Calculated properties

## wurtzite AlN (No. 186), bismuth atom occupying an aluminum lattice site, charge state q = 0
DFT-r2SCAN results
on-site spring constant k_min of bismuth in the most compliant direction: 19.1 eV/Å²
intermediate principal value of the onsite force-constant tensor Φ_ii of the bismuth atom: 20.7 eV/Å²
on-site IFC of Bi (stiffest axis): 20.7 eV/Å²

## hexagonal gallium nitride, gallium-site bismuth (Bi_Ga), neutral charge state
DFT-HSE06 results
on-site spring constant k_min of bismuth in the most compliant direction: 18.3 eV/Å²
intermediate principal value of the onsite force-constant tensor Φ_ii of the bismuth atom: 19.1 eV/Å²
on-site IFC of Bi (stiffest axis): 19.1 eV/Å²

## zinc-blende InP (F-43m), Bi on In's site, neutral
DFT-r2SCAN results
Bi self-force constant (same in all directions): 8.6 eV/Å²

## diamond-cubic germanium (Fd-3m, #227), substitutional bismuth impurity (Bi_Ge), in the q = +1 charge state
DFT-r2SCAN results
Bi self-force constant (same in all directions): 10.9 eV/Å²

## zinc-blende Ge0.5Si0.5, germanium-site bismuth (Bi_Ge), ordered structure, +1 charge state
DFT-HSE06 results
Bi self-force constant (same in all directions): 12.2 eV/Å²

## 3C-silicon carbide (F-43m, #216), carbon-site bismuth (Bi_C), in the q = +1 charge state
DFT-r2SCAN results
Bi self-force constant (same in all directions): 27.4 eV/Å²